Simulation summary

1. NiAs-type scandium monotelluride: PET-MAD-S 1.6 (machine-learned potential) volume 25.8 Å³ per atom
2. monoclinic SrSb3 in No. 12: PBEsol density of states within about 0.4 eV of the Fermi level 0.241 states/eV per atom
3. Cs2NaGaF6 in Fm-3m: B3LYP volume 17.3 Å³ per atom
4. tetragonal Mg5SSe4 in No. 139: HSEsol calculated band gap 2.80 eV
5. tetragonal Zn4Se3Te in No. 121: MACE-MPA-0+D3(BJ) (machine-learned potential) volume 24.2 Å³ per atom
6. trigonal Al2V5TiC4 in No. 156: r2SCAN density 5.015 g/cm³, mean distance to the nearest neighbour 2.142 Å, lattice constant a 2.938 Å, lattice constant c 17.93 Å, mean distance from the V site to its first shell of neighbours 2.048 Å
7. Sc2PdCuAl4 in Amm2: HSE06 (remark: without LO-TO splitting) top optical phonon 376 cm⁻¹
8. tetragonal AlBaLiSb2 in No. 119: LAK calculated smallest direct gap 0.634 eV